SiO2 (C2/c); GGA-PBEsol; bulk modulus K: 55 GPa; vs experiment: SiO2 (amorphous, fused quartz): bulk modulus 36.9 GPa (293 K)